DFT results

hafnia in Pca21, Ta–Al defect pair (Ta_Hf–Al_Hf), charge -1, spin 1/2, about C1 symmetry, nucleus: Hf with 7 O at 2.02 to 2.28 Å, 3.42 Å from the atom with the most spin by HSE (remark: hardly checked against measurements for such a metal; the electron may be partly the host's own; the isotropic part lacks core polarization) → ¹⁷⁷Hf Fermi contact hyperfine interaction 12.7 MHz, ¹⁷⁷Hf dipolar HFC A_dip (A∥ = A_iso + 2A_dip) 0.36 MHz